First-principles data

Calculations on HfNi3 (R-3m) (r2SCAN structure) with r²SCAN + spin-orbit coupling yield a vF (Fermi-surface average) of 3.95 ×10⁵ m/s.